formula	space group	system	functional	remark	result
HfO2	-	recoiling Hf atom, monoclinic baddeleyite structure, axes a < b < c, β = 99°, bonded to 7 O, 192-atom cell at 0 K, kicked about 3° off the line of one of its bonds, towards that neighbour, 3° from pointing at a bonded neighbour, 112° from the c axis, on a line that passes 0.2 Å from the O atom 2.0 Å ahead, one trajectory after a recoil of 51.4 eV	PBEsol on r2SCAN geometries	not checked against measurements	energy stored in the relaxed damage 12.68 eV
Sb2Te3	-	Sb PKA, tetradymite structure, PKA bonded to 6 Te, 140-atom supercell at 0 K, r2SCAN+rVV10 lattice, recoil about 3° off a bond axis, pointing toward that neighbour, 3° from the nearest bond direction, 54° from the c axis, impact parameter 0.1 Å with the Te atom 3.0 Å ahead	r2SCAN molecular dynamics	not checked against measurements	energy stored in the relaxed damage (after a recoil of 14.3 eV) 3.24 eV
InGaAs2	-	recoiling In atom, CuAu-ordered zinc blende structure, bonded to 4 As, 144-atom cell at 0 K, kicked about 3° off [001], 50° from pointing at a bonded neighbour, on a line that passes 2.0 Å from the As atom 1.7 Å ahead	r2SCAN molecular dynamics	not checked against measurements	energy stored in the relaxed damage (after a recoil of 18.8 eV) 5.24 eV; energy stored in the relaxed damage (after a recoil of 20.6 eV) 5.24 eV
GaP	F-43m	P PKA, E_recoil = 20.6 eV, single run, T = 0 K, N = 144 atoms, CN = 4 (Ga), PKA direction [-0.08 -1 -0.75], 33° off the PKA→Ga bond vector, impact parameter b = 0.6 Å to P 3.8 Å ahead	RPBE on r2SCAN geometries	not checked against measurements	energy stored in the relaxed damage 6.34 eV
AlAs	F-43m	recoiling Al atom, bonded to 4 As, 144-atom cell at 0 K, kicked along [0.27 -0.77 1], 48° from pointing at a bonded neighbour, on a line that passes 1.0 Å from the Al atom 3.9 Å ahead, one trajectory after a recoil of 10.9 eV	HSE06 on r2SCAN geometries	not checked against measurements	energy stored in the relaxed damage 5.48 eV